Calculated properties

We ran DD-PBE0 on an O vacancy holding one H in amorphous In-Zn oxide (In:Zn = 1:2) (remark: a learned potential made the glass; not checked against measurements; leaves out levels buried in the valence band; some of its traps are shallow in r2SCAN, and may ionise in a larger cell) and found that its standard deviation among sites of the filled Kohn-Sham defect level, charge state -1 is 0.40 eV. We ran optB88-vdW//rev-vdW-DF2 on MoOCl4 adsorbed on the Mo(321) surface precovered with 10.8 × 10^14 H atoms/cm² (1.11 nm² cell) (remark: the same calculation in rev-vdW-DF2 missed its lab check on clean surfaces; it may split as it lands) and found that its energy of adsorption (negative = exothermic) is -4.98 eV and its shift in adsorption energy vs. the clean surface (positive if weaker) is 1.81 eV. When a surface Rh atom (bonded to 9 Rh, and to C of the adsorbate; 0.1 Å above the adsorbate-free surface's top heavy atom; one of 6 alike) beside reacted Mo(CO)6 (split into C4MoO4 (on Rh) and 2 × CO (on Rh)) on adsorbate-free Rh(111) (coverage 1.01 per nm²) is calculated with RPBE ΔSCF on r²SCAN+rVV10 geometries (remark: its lab check passed, but had no case like this; other products may be lower), the binding energy E_b of the rhodium 3d5/2 level with respect to the Fermi energy after calibration to one experimental line is 306.89 eV and the Rh 3d5/2 binding energy shift relative to the substrate peak is -0.33 eV. When the etch step (*Si)SiBr3 + HF(g) + H2O(g) → *SiH + H2O(g) + SiBr3F(g) (HF breaking the last Si-Si back bond, with H2O as the proton's relay) on Si(111), with one H on each top Si atom (1.15 nm² cell) is calculated with ωB97M-V//r²SCAN+rVV10 with a CCSD(T) cluster correction (remark: not checked against measurements), the coadsorption energy of the two molecules before reaction (negative = bound) is -0.68 eV, the reaction energy at infinite separation of both reactants and products is -0.80 eV, the reaction energy before product desorption, relative to the separated reactants is -1.27 eV and the energy to desorb both gaseous products is 0.47 eV. When C on O's site in monoclinic HfO2 [P21/c] (charge -2, at a 4-fold site of O, C1 symmetry) is calculated with r2SCAN, the ⟨d(C–Hf)⟩ over 4 Hf neighbors of the defect C is 2.117 angstrom and the net μ_spin is 0 μ_B. When the reaction Sc(Me-amd)2* → Sc(Me-amd)* + Me-amd* on Al/Sc-terminated Al3Sc(111) (Me-amd: N,N'-dimethylacetamidinate) is calculated with rev-vdW-DF2 (remark: this method missed its lab check), the intrinsic activation energy of the surface step, from the adsorbed reactant is 1.08 eV. When gaseous SnCl4 (name: tin tetrachloride) is calculated with B2GP-PLYP-D3(BJ)//ωB97X-D3(BJ) (remark: not checked against measurements), the VIE is 12.06 eV, the adiabatic ionisation potential (AIP) is 11.24 eV, the electron affinity (vertical) is 1.36 eV, the adiabatic electron affinity (AEA) is 2.46 eV and the VDE of the anion is 3.69 eV. We ran rev-vdW-DF2//r²SCAN+rVV10 on the reaction H2(g) + Cl* → H* + HCl(g) (exchange with a surface group; the molecule's H atom bonds to the surface group's Cl atom, and the rest of the molecule stays on the surface) at a surface Al atom on otherwise H-covered AlN(0001) (H on three top atoms in four, a neighbouring Al bears H, 1.00 nm² cell) (remark: not checked against measurements) and found that its E_rxn (separated products vs. separated reactants) is 1.54 eV.